DFT results

anatase TiO2 (#141), (Y_{Ti}–H_{i}) defect complex, charge 0, C1 but nearly Cs symmetry, local vibrational mode: the 2nd highest of 2, a bend or wag of H across its bond to O by RPBE at r2SCAN's lattice → harmonic wavenumber 914 cm⁻¹
GaN:Mg,Ge (12.5 and 12.5 cat%, respectively), layered hexagonal structure with the layers fixed flat, stress-free, one quasi-random Ga36Mg6Ge6N48 cell by DFT (r2SCAN) (remark: not checked against measurements) → total energy relative to the wurtzite structure 422.7 meV per formula unit
B2H6 on clean Pd(111), coverage 0.95 per nm², intact by r2SCAN+rVV10 (remark: at best metastable, as a reacted form is lower in r2SCAN+rVV10) → shortest B_ads–Pd_surf bond distance 2.35 Å, shortest H_ads–Pd_surf bond distance 1.77 Å, largest Δr(B–H) upon adsorption 0.084 Å
rock-salt MgO, Os_{Mg} center, charge -1, spin 1/2, about D4h symmetry, nucleus: Os with 6 O at 2.19 to 2.43 Å, part of the defect and with the most spin by PBEsol on HSE06 geometries (remark: transition-metal guests' couplings missed their lab check; the orbital term is left out, and may be large; the isotropic part lacks core polarization) → ¹⁸⁹Os anisotropic hyperfine parameter b (A_∥ = a + 2b) 41.1 MHz
amorphous Al2O3 on amorphous InGa3Zn2O8, O atom (bonded to 1 Ga at 1.82 Å, 1 Zn at 1.98 Å and 1 In at 2.08 Å; 1.6 Å from the defect's centre; 3.0 Å into the amorphous InGa3Zn2O8 from the interface) at interstitial H (charge +1; 1.6 Å into the amorphous InGa3Zn2O8 from the interface) in a stack by hybrid DFT (HSE06) (remark: one small model of the interface) → IAO atomic charge of oxygen in the electronic ground state -0.92 e
wurtzite ZnO (#186), (In_{Zn}–H_{i}) defect complex, net spin 1 μB at charge +1 and 0 μB at charge 0, in a metastable form at charge 0 by HISS (remark: one charge is never the lowest (negative U); the pair isn't bound at some charges; such barriers missed their lab check, and real ones can be far lower) → classical barrier to electron trapping by the defect in charge state +1, from configuration-coordinate curves 0.02 eV, Marcus activation energy for electron capture by the defect in charge state +1 0.03 eV, E_b,p (classical, CC diagram, q = 0 before capture) 1.35 eV, hole capture barrier from Marcus theory (initial charge state 0) 1.71 eV
gas-phase conversion of HfCl4 to Hf(CH3CH2O)Cl3 via protonolysis by CH3CH2OH with release of HCl by PBE0-D3(BJ)//ωB97X-D3(BJ) (remark: the same calculation in ωB97M-V missed its lab check on activation energies; the saddle lies below the separated products) → enthalpy of activation at 298 K (singlet pathway, from separated reactants) -8.0 kJ mol⁻¹
wet-etch cleavage of the Si–P bond of Si(OH)3–PH2 (Si:P cluster model) by OH⁻(aq), 3 further explicit waters, etchant at 1 mol/L, associative path by PBE0-D3(BJ)/SMD//B3LYP-D4 (remark: this method missed its lab check; in ωB97M-V/SMD it lies below a neighboring minimum, so is no barrier from that side) → G_rel(TS2) at 25 °C (Si–P bond rupture, isolated reactants = 0) 12.0 kJ mol⁻¹
hydroxylated α-cristobalite SiO2(101) (single silanols, 4.9 OH/nm²), band of the O-C stretch of CH3 bonded to O (the lower in wavenumber of 2 such; one mode per cell) at the reacting site after the step O-Hf(OMe)3* + H2O → O-Hf(OH)(OMe)2* + MeOH (earlier: Hf(OMe)4 monomer binds at O-H and loses OMe as MeOH), 1.6 nm² cell by rev-vdW-DF2 (remark: the product may have lower forms) → average bond length for the stretching mode 1.423 Å
K interstitial in a-Ga2O3, charge +1, mean over cells by RPA on r2SCAN's orbitals (remark: not checked against measurements; a learned potential made the glass; a lower path may be missing; from 1 of 2 cells) → correction to the r2SCAN barrier for migrating 10 Å from the lowest-energy site 0.03 eV
Co (P63/mmc), under a constant hydrostatic pressure of 8 GPa, in shear on (0001) along [1-100], other stresses relaxed, stress and strain counted from the hydrostatic state by DFT-PBEsol → stiffness of the softest long-wavelength acoustic mode at a shear strain of 8.8% 38.7 GPa
bare monoclinic HfO2(-111), surface Hf atom (bonded to 6 O, and to O of the adsorbate; 1.4 Å below the adsorbate-free surface's top heavy atom; one of 2 alike) beside reacted EtCOOH (split into C3H5O2 (on Hf) and H (on O)), coverage 0.76 per nm² by r2SCAN+rVV10 (remark: other products may be lower) → minimum bond distance r_min(Hf–O) 2.05 Å, maximum Hf–O bond length 2.20 Å, d(Hf–O_ads) 2.16 Å
wurtzite GaN with Mg on 12.5% of the cation sites and W on 4.17% of the cation sites, stress-free, one quasi-random Ga40Mg6W2N48 cell by DFT-PBEsol (remark: not checked against measurements) → static dielectric tensor component ε_11 = ε_22 at constant strain (3 ∥ c) 11.06, static k value along c at fixed strain 12.90
otherwise clean 2×2-reconstructed InP(111)A, reaction H2(g) + CH3* → H* + CH4(g) (exchange with a surface group; the molecule's H atom bonds to the surface group's C atom, and the rest of the molecule stays on the surface) at a surface In atom, a neighbouring P bears H, 1.80 nm² cell by RPBE//r2SCAN+rVV10 (remark: not checked against measurements) → adsorption energy before reaction, E(adsorbed) − E(separated) 0.04 eV, energy of reaction between isolated reactants and isolated products -0.51 eV, pre-desorption reaction energy, from separated reactants to adsorbed products -0.43 eV, product desorption energy -0.08 eV
Zn-substituted polar orthorhombic Hf0.5Zr0.5O2 with Zn on 3.12% of cation sites and 1.56% of the O sites vacant to compensate it, clamped to the polar phase's (111) plane at 0% biaxial strain, in its own lowest orientation, one quasi-random Zr16Hf15ZnO63 cell by r2SCAN+rVV10 (remark: not checked against measurements) → shortest pseudocubic lattice parameter 5.043 Å, pseudocubic lattice parameter b_pc, with a_pc ≤ b_pc ≤ c_pc 5.073 Å, maximum pseudocubic lattice parameter 5.248 Å
ordered Ga0.75Al0.25P (#215), Ni_{Al} center, an ordered alloy, in the growth that favours it most, with chemical potentials relative to the elements of -0.66 eV for Ni and -1.19 eV for Al by r2SCAN with HSE06 band edges (remark: not converged with the cell's size; not checked against measurements) → defect formation energy of the +1 charge state for E_F at the valence band edge 1.77 eV
the reaction CH3CH2I* → CH2CH2I* + H* on Rh(111) precovered with 9.9 F per nm², 1.01 nm² cell by optB88-vdW//rev-vdW-DF2 (remark: the same calculation in rev-vdW-DF2 missed its lab check on clean surfaces' barriers; the barrier may be too high, as the path starts above the reactants' lowest state) → activation barrier relative to the adsorbed reactant 1.05 eV, transition-state energy relative to the separately adsorbed products 0.45 eV, ΔΔE_TS (covered − clean, each vs. gas phase) 0.44 eV
(0001)-oriented wurtzite Al0.67Sc0.33N between shorted (111)-oriented platinum electrodes, 8 cation planes thick, ordered alloy with zigzag chains of the rarer cation, fcc Pt strained to fit the film, abrupt single-domain model, with Ta in place of the metal of the electrode's first plane at its top interface, polarized toward the top interface, at the interface that the polarization points away from by r2SCAN+rVV10 (remark: not checked against measurements; an electrode reconstructed) → N_contacts/A for N(film)–Pt(electrode) 10.9 per nm², shortest distance from a film nitrogen atom to an electrode platinum atom 2.09 Å, interatomic distance averaged over N(film)···Pt(electrode) contacts 2.12 Å, N_contacts/A for Sc(film)–Pt(electrode) 14.5 per nm², shortest distance from a film scandium atom to an electrode platinum atom 2.67 Å, interatomic distance averaged over Sc(film)···Pt(electrode) contacts 3.31 Å
Ru substitution at W paired with a neighbouring H adatom, free-standing 2D 2H-WSe2 by dielectric-dependent range-separated hybrid r2SCAN (remark: the same atoms are lower as another defect; such values missed their lab check) → (+1/0) CTL above the VBM 1.05 eV, donor ionization energy (+1/0) 1.53 eV, ε(+1/0) − E_vac -4.72 eV, acceptor ionization energy (0/-1) 1.85 eV, (0/-1) CTL below the CBM 0.73 eV, ε(0/-1) − E_vac -3.92 eV
SiH3SiH2 adsorbed on Si-terminated CoSi2(111) precovered with 2.7 (Cp) per nm², 1.49 nm² cell by rev-vdW-DF2 (remark: the layer rearranges into a higher form than its reference, and a lower one may exist; the search may have missed a lower arrangement of the layer) → smallest bond length between Si of the adsorbate and Co of the surface 2.25 Å, shortest adsorbate-surface Si-Si bond length 2.54 Å, smallest bond length between H of the adsorbate and Si of the surface 1.83 Å, r_max(Si–H), adsorbate-internal bonds 1.64 Å, internal Si-Si bond length of the adsorbate 2.37 Å
homogeneous gas reaction SiBr4 + GeH2 → GeH2BrSiBr3 (bond insertion) by PBE0-D3(BJ)//ωB97X-D3(BJ) (remark: the same calculation in ωB97M-V missed its lab check on activation energies) → enthalpy of activation at 298 K (singlet pathway, from separated reactants) -20.3 kJ mol⁻¹
bimolecular gas-phase exchange WO2Cl2 + SiH2Cl2 → WH(O)2Cl + SiHCl3 by transition-state theory with Eckart tunneling on r2SCAN-D4//ωB97X-D3(BJ) (remark: not checked against measurements) → decadic logarithm of the reaction rate constant in cm³ per molecule per second at 100 °C in the high-pressure limit -29.2, decadic logarithm of the reaction rate constant in cm³ per molecule per second at 200 °C in the high-pressure limit -26.3, decadic logarithm of the reaction rate constant in cm³ per molecule per second at 300 °C in the high-pressure limit -24.3, decadic logarithm of the reaction rate constant in cm³ per molecule per second at 400 °C in the high-pressure limit -22.9
RhAl (Pm-3m), Sn on Al's site by DFT (r2SCAN) → Bader charge on Sn 0.73 e, μ(Sn) 0 μB, trace of the relaxation volume tensor 8.0 Å³, d_min(Sn-Rh) 2.63 Å, d_min(Sn-Al) 3.02 Å
clean bixbyite In2O3(111) surface, etch step *InCl2 + HCl(g) → *InCl2-Cl + H (on 1 O) (HCl splitting its H-Cl bond; once the site has reacted with 2 HCl), 1.78 nm² cell by r2SCAN+rVV10 (remark: not checked against measurements; the reference surface relaxed to a lower form) → activation energy E_a with respect to the adsorbed reactant state 0.19 eV, transition-state energy relative to the separated reactants -0.41 eV
oxo-transfer reaction RuH2(PF3)3 + N2O → RuH2(O)(PF3)3 + N2 in the gas phase by PW6B95-D3(BJ)//ωB97X-D3(BJ) (remark: the same calculation in ωB97M-V missed its lab check on transition metals' reaction enthalpies; a species has a lower, rearranged form; a species is a high-lying triplet, not what would really form) → enthalpy change of the reaction at 298 K -38.8 kJ mol⁻¹
transition state of the gas-phase ligand exchange Ir(acac)3 + AlH3 → IrH(acac)2 + AlH2(acac), singlet path; acac: acetylacetonate by ωB97X-D3(BJ) → Ir···O separation in the bond undergoing cleavage 2.00 Å, order of the breaking iridium-oxygen bond from Mayer analysis 1.05, Al···H separation in the bond undergoing cleavage 1.93 Å, order of the breaking aluminum-hydrogen bond from Mayer analysis 0.28, distance between the Ir and H atoms of the bond being made 1.59 Å, Mayer bond order of the incipient Ir···H bond 0.70
N_Si–H near the SiO2-on-Si(001) interface, model 3, 3.9 Å into the Si from interface 1 by hybrid DFT (HSE06) (remark: one site in one model; not checked against measurements) → defect passivation energy with chemical potentials set by H2 molecules (Fermi energy at Si midgap, negative if exothermic) -0.99 eV
clean C54 TiSi2(001) surface, C atom (bonded to H and 2 C, and to Ti of the surface; one of 4 alike) of intact adsorbed HfCp(NMe2)3, coverage 0.64 per nm² by RPBE ΔSCF on r2SCAN+rVV10 geometries (remark: its lab check passed, but had no case like this; the thin slab distorts; the surface is metastable, as it has a lower form; partly dissociated, with a bond stretched by over 18%; at best metastable, as a reacted form is lower) → C 1s binding energy (referenced to the Fermi level, calibrated to one measured line) 284.52 eV
ligand exchange Ta(N(CH3)2)5 + SiH2Cl2 → Ta(N(CH3)2)4Cl + SiH2ClN(CH3)2 in the gas phase by ωB97X-D3(BJ) → TS entropy at 298 K and 1 bar relative to separated reactants (singlet pathway, step 1 of 2) -205.8 J/(mol K), zero-point part of the activation enthalpy with respect to the separated reactants in step 1 of the 2-step singlet mechanism 10.1 kJ mol⁻¹
amorphous In-Ga-O with In:Ga = 2:1, O atom (bonded to 2 In and 2 Ga; to 3 In and 2 Ga without the defect; 3.27 Å from the defect) at an O vacancy holding two H (charge +2; as one H on metal and a hydroxyl; the missing O was bonded to 2 In and 2 Ga; nearest metals Ga at 1.8 Å, Ga at 1.9 Å, In at 2.7 Å, In at 3.2 Å and Ga at 3.5 Å) by HSE06 on r2SCAN geometries (remark: such values missed their lab check; a learned potential made the glass; includes a lasting rearrangement of the glass) → C_Q (e²qQ/h) of ¹⁷O 3.24 MHz
OH-terminated amorphous InGaZnO4 (6.9 OH nm⁻²), N atom (bonded to 2 C and Hf, and to Ga of the surface) of intact adsorbed Hf(NEtMe)4, coverage 0.43 per nm² by r2SCAN on r2SCAN+rVV10 geometries (remark: one small patch, and a learned potential made the glass; the surface is metastable, as it has a lower form; at best metastable, as a reacted form is lower) → initial-state Bader charge of N (no core hole) -1.28 e, Bader charge of N with the core hole (hole charge included) -1.20 e, Bader electrons gained by the adsorbate upon core-hole creation (overestimates the charge transfer) 0.23
OH-functionalized 4H-SiC(0001) with one group per top-layer Si atom, band of the Si-O stretch of OH bonded to Si (the lower in wavenumber of 2 such; 6 modes per cell) at the reacting site before the step O-H* + Hf(NMe2)4 → O-Hf(NMe2)3* + HNMe2, 1.0 nm² cell by rev-vdW-DF2 (remark: an idealized termination) → intensity-weighted mean harmonic frequency 821 cm⁻¹